First-principles data

Crystal & System & Theory & Product-state bond length of the newly formed As–Ge bond [Å] & Product-state bond length of the newly formed H–Ge bond [Å] \\
\hline
otherwise H-passivated Ge(001)-2×1 surface & reaction AsH2C(CH3)3(g) → AsHC(CH3)3* + H* (dissociative adsorption) at the two atoms of one dimer (bare Ge and bare Ge), 2.56 nm² cell & r2SCAN+rVV10 & 2.43 & 1.54 \\